First-principles data

Q: What does DFT (r2SCAN) give for strontium tin oxide in Imma (+2.4% [010] uniaxial strain)?
A: The total energy per atom referenced to zero strain is 5.052 meV atom⁻¹ and the uniaxial tensile stress (negative in compression) is 5.160 GPa.

Task: estimate the DFT (r2SCAN) result for Bi2GeO5 in Cmc21 (-2% biaxial strain in the (100) plane).
Answer: total energy per atom referenced to zero strain 4.784 meV atom⁻¹ and average in-plane stress (tensile positive) -2.399 GPa

Q: What does DFT (r2SCAN) give for β-SnS in Cmcm (+3% biaxial strain in the (001) plane, other dimensions held)?
A: The total energy per atom referenced to zero strain is 8.273 meV atom⁻¹ and the average in-plane stress (tensile positive) is 1.695 GPa.

Q: What does PET-MAD-S 1.6 (machine-learned potential) give for ZnCdHg4S2Se4 in Cm (+3% isotropic strain within the (100) plane)?
A: The total energy per atom referenced to zero strain is 11.36 meV atom⁻¹ and the average in-plane stress (tensile positive) is 2.227 GPa.

Q: What does PET-OMat-S+D3(BJ) (machine-learned potential) give for GeSe2 in Fdd2 (+1.2% biaxial strain in the (100) plane)?
A: The total energy per atom referenced to zero strain is 0.889 meV atom⁻¹ and the average in-plane stress (tensile positive) is 0.396 GPa.

Q: What does DFT-PBEsol give for In2TiF6 in P-3m1 (+2.4% uniaxial strain along [1-100], other dimensions held)?
A: The total energy per atom referenced to zero strain is 0.464 meV atom⁻¹ and the uniaxial tensile stress (negative in compression) is 0.428 GPa.

Q: What does SevenNet-l3i5 (machine-learned potential) give for Ga5N3P2 in R3m (+3% isotropic strain within the (0001) plane)?
A: The total energy per atom referenced to zero strain is 13.21 meV atom⁻¹ and the average in-plane stress (tensile positive) is 4.650 GPa.

Q: What does r2SCAN+rVV10 give for lead metastannate in C2/m (-1.5% isotropic strain within the (001) plane)?
A: The total energy per atom referenced to zero strain is 5.322 meV atom⁻¹ and the average in-plane stress (tensile positive) is -3.576 GPa.

Task: estimate the PET-OMAD-S (machine-learned potential) result for δ-NbNi3 (-2% [100] uniaxial strain).
Answer: total energy per atom referenced to zero strain 4.244 meV atom⁻¹ and uniaxial tensile stress (negative in compression) -5.750 GPa

Q: What does PET-OMAD-S+D3(BJ) (machine-learned potential) give for wurtz-stannite AgCd2GaS4 (-2.4% [001] uniaxial strain)?
A: The total energy per atom referenced to zero strain is 3.004 meV atom⁻¹ and the uniaxial tensile stress (negative in compression) is -1.771 GPa.

Task: estimate the DFT (r2SCAN) result for TiRuSi in Pnma (uniaxially strained by +2% along [010], zero transverse strain).
Answer: total energy per atom referenced to zero strain 5.318 meV atom⁻¹ and uniaxial tensile stress (negative in compression) 5.853 GPa

Task: estimate the DFT (r2SCAN) result for alpha-YPS (+0.5% [001] uniaxial strain).
Answer: total energy per atom referenced to zero strain 0.148 meV atom⁻¹ and uniaxial tensile stress (negative in compression) 0.789 GPa

Q: What does EAM (force field) give for Ta4Mo3 in I4/mmm (-2% [100] uniaxial strain)?
A: The total energy per atom referenced to zero strain is 3.916 meV atom⁻¹ and the uniaxial tensile stress (negative in compression) is -3.699 GPa.

Task: estimate the r2SCAN+D4 result for Ba2MgS2Br2 in I4/mmm (+1.2% isotropic strain within the (001) plane) (remark: doubtful: the reference from which the result counts may be unsound).
Answer: total energy per atom referenced to zero strain -1.509 meV atom⁻¹

Q: What does DFT-PBEsol give for CdHg3Te4 in Pmn21 (-1.5% biaxial strain in the (001) plane)?
A: The total energy per atom referenced to zero strain is 3.839 meV atom⁻¹ and the average in-plane stress (tensile positive) is -1.161 GPa.

Task: estimate the GFN1-xTB (tight binding) result for brookite titanium(IV) oxide (+1.12% shear deformation between [001] and [010]).
Answer: total energy per atom referenced to zero strain 0.230 meV atom⁻¹ and shearing stress (τ) 0.706 GPa

Task: estimate the PBEsol+U result for cubic titanium disulphide in Fd-3m (-2.4% [001] uniaxial strain).
Answer: total energy per atom referenced to zero strain 2.062 meV atom⁻¹ and uniaxial tensile stress (negative in compression) -1.365 GPa

Q: What does PET-OMAD-S+D3(BJ) (machine-learned potential) give for Hg7Se5Te2 in R3m (-0.75% isotropic strain within the (0001) plane)?
A: The total energy per atom referenced to zero strain is 0.777 meV atom⁻¹ and the average in-plane stress (tensile positive) is -0.564 GPa.

Task: estimate the MACE-MPA-0 (machine-learned potential) result for In2Al4As5Bi in P3m1 ((0001) biaxial strain, ε_∥ = -2.25%, ε_⊥ = 0).
Answer: total energy per atom referenced to zero strain 12.19 meV atom⁻¹ and average in-plane stress (tensile positive) -3.424 GPa

Task: estimate the GFN1-xTB (tight binding) result for orthorhombic dibismuth triselenide in Pnma (+0.75% shear deformation between [010] and [001]) (remark: doubtful: it relaxed to a cell whose proportions differ from the given one's by over 8%).
Answer: total energy per atom referenced to zero strain 0.195 meV atom⁻¹ and shearing stress (τ) 0.331 GPa

Task: estimate the rVV10 result for Pd2TeSeO6 in Cm (+2% [010] uniaxial strain).
Answer: total energy per atom referenced to zero strain 1.875 meV atom⁻¹ and uniaxial tensile stress (negative in compression) 1.957 GPa

Task: estimate the PET-OMat-S (machine-learned potential) result for Pt2NiCu9 in Cmmm (+4.5% isotropic strain within the (001) plane).
Answer: total energy per atom referenced to zero strain 15.24 meV atom⁻¹ and average in-plane stress (tensile positive) 3.566 GPa

Q: What does DFT (r2SCAN) give for a sheet of ZrSnS2Se2 (+0.5% biaxial strain in its plane)?
A: The total energy per atom referenced to zero strain is 0.436 meV atom⁻¹ and the average in-plane stress σ_2D (+ tensile, − compressive) is 0.402 N/m.

Q: What does MEAM (force field) give for V11Co in Immm (+2.4% [001] uniaxial strain)?
A: The total energy per atom referenced to zero strain is 3.217 meV atom⁻¹ and the uniaxial tensile stress (negative in compression) is 3.184 GPa.